Computed values

We ran r2SCAN on tetragonal BeLi₅O₈SiV (P-42m) and found that its calculated lowest direct bandgap is 4.03 eV.

When orthorhombic Ba₂CaSnTe₄ (Ama2) is calculated with HSE06, the calculated band gap is 1.81 eV.